Computed values

Within PBEsol on r2SCAN geometries, W_Ag in silver (Fm-3m, No. 225) (remark: not checked against measurements) is found to have an E_sol(W) vs. bulk W of 3.10 eV. Bi_W in tungsten mononitride (Pm-3m, No. 221) was studied in RPBE on r2SCAN geometries (remark: not checked against measurements), where its defect formation energy of dissolved Bi, chemical potentials fixed by bulk Bi and bulk W equals 6.21 eV. an additional iridium atom in the amorphous La2Si2O7 matrix (q = +2, E_F = E_g/2 above the VBM, average of the lowest-energy sites of all cells) was studied in r2SCAN+rVV10 on r2SCAN geometries (remark: not checked against measurements; a learned potential made the glass), where its solution energy with bulk iridium as the reference state equals 3.40 eV and its solution energy relative to a free Ir atom equals -4.18 eV. Within RPBE on r2SCAN geometries, Si on C's site in ZrC (Fm-3m) (remark: not checked against measurements) is found to have a heat of solution of silicon (references: bulk Si, diamond-phase carbon) of 2.49 eV.